Computed values

With SevenNet-0 (machine-learned potential), we obtain for a neutral H interstitial in NaAg2AlF6 in R-3 (30-atom cell, from the pure elements) an E_f of 1.2 eV.
Calculations on a neutral Cu vacancy in ScPd4CuGa2 in P4/mmm (32-atom cell, from the pure elements) with BEEF-vdW (remark: doubtful: it includes the strain energy of another functional's geometry) yield an E_f of 0.4 eV.
With r2SCAN, we obtain for substitutional Ra on the K site in rhombohedral KBe₂BO₃F₂ in R32, #155 (1 out of 4) a unit-cell parameter a of 4.439 Å, a unit-cell edge length c of 19.53 Å, a ⟨d⟩ from the doped site to its 6 NNs of 2.785 Å and a volumetric strain based on volume per atom of 6.456 %.
With PBEsol, we obtain for cubic Cd₃HgS₄ in Pm3̄m, #221 a near-Fermi-level density of states (DOS, window half-width ≈ 0.4 eV) of 0.165 states/eV per atom.
Calculations on substitutional P on the O site in tetragonal ReOCl₄ in I4, #79 (1 out of 5) with optB88-vdW yield a calculated highest occupied to lowest unoccupied eigenvalue gap of 0.353 eV.
Calculations on substitutional W on the Nb site in tetragonal TaNbRu₄Rh₂ in P4/mmm, #123 (1 out of 4) with r2SCAN+rVV10 (remark: doubtful: it includes the strain energy of another functional's geometry) yield a ΔE_sub of 0.6 eV.
With r2SCAN+D3(BJ)-ATM, we obtain for a freestanding sheet of monoclinic Pt₄S₃Se₅ in Cm, #8 (2L) (remark: doubtful) an ionisation energy of 5.1 eV.
With HSE06, we obtain for the (100) surface of MgHg2Te3 in Cmc21 (6.9 Å film) a calculated direct band gap of 2.471 eV.
Calculations on the (001) surface of Pt4Ag in C2/m (12.0 Å film) with TM (remark: doubtful: it includes the strain energy of another functional's geometry) yield a surface formation energy of 2.6 J/m^2.
With HSE06+D3, we obtain for a freestanding sheet of monoclinic SnPtO₄ in C2/m, #12 (1L nanosheet) a conduction-band effective mass of 0.59 m_e.
With PBEsol, we obtain for the (100) surface of CdHg4SSe4 in I-4m2 (6.4 Å film) a surface formation energy of 0.3 J/m^2.
Calculations on the tetragonal IrCo₄Al₅(110) surface in P4/mmm, #123 (film 8.1 angstroms in thickness) with vdW-DF3-opt1 (remark: doubtful: it includes the strain energy of another functional's geometry) yield a surface formation energy of 2.4 J/m^2.
With PBEsol, we obtain for orthorhombic Ca₂CoCuO₄ in Cmmm, #65 a near-Fermi-level density of states (DOS, window half-width ≈ 0.4 eV) of 0.519 states/eV per atom, a spin polarization near E_F of -52.92 %, a maximum zone-centre vibrational frequency of the computational cell of 534.9 1/cm and a maximum spin magnetic moment on a single atom of 2.221 Bohr magnetons.
Calculations on substitutional Ga on the Au site (next to 2 Si) in orthorhombic Ba₂Au₃Si in Pmm2, #25 (1 out of 12) with r2SCAN yield a ΔE_sub of 0.3 eV.
With HSE06, we obtain for the tetragonal Ru₅Ir₄(100) surface in I4/mmm, #139 (film 4.0 angstroms in thickness) a near-Fermi-level density of states (DOS, window half-width ≈ 0.2 eV) of 0.825 states/eV per atom.
Calculations on hexagonal Nb₄Cr₃ in P6/mmm, #191 with HISS yield an average volume per atom of 15 Å³/atom.
Calculations on substitutional vanadium on the Mo site in cubic NbMoCr₄ in F4̄3m, #216 (1 out of 4) with PET-OMat-S (machine-learned potential) yield a ΔE_sub of -0.1 eV.
Calculations on substitutional O on the F site in rhombohedral KPF₆ (potassium hexafluorophosphate) in R3̄, #148 (dopant: O, 16.7%) with PBEsol yield a calculated largest spacing between adjacent energy levels near the Fermi level of 5.358 eV and a calculated highest occupied to lowest unoccupied eigenvalue gap of 0.511 eV.
Calculations on the (10-10) surface of GaAl5 in P-3m1 (4.9 Å film) with r2SCAN yield a surface formation energy of 0.9 J/m^2.
With r2SCAN+rVV10, we obtain for the rhombohedral MgHgI₂(112̄0) surface in R3̄m, #166 (film 12.3 angstroms in thickness) an electron affinity of 3.3 eV.
Calculations on the (11-20) surface of V3Ru4Zn in R-3m (10.5 Å film) with r2SCAN yield a near-Fermi-level density of states (DOS, window half-width ≈ 0.2 eV) of 0.650 states/eV per atom.
Calculations on the rhombohedral MgS₂(112̄0) surface in R3̄m, #166 (film 5.9 angstroms in thickness) with PBEsol yield an electron affinity of 3.7 eV.
With HSE03, we obtain for tetragonal FePt₂Ni in P4/mmm, #123 a maximum spin magnetic moment on a single atom of 3.718 Bohr magnetons.
Calculations on CuAgP2Se2 in Pmc21 with PET-OMat-S (machine-learned potential) yield a shear sound speed (polycrystalline) of 1.941 km s⁻¹ and a Debye temperature from elastic constants of 233.4 K.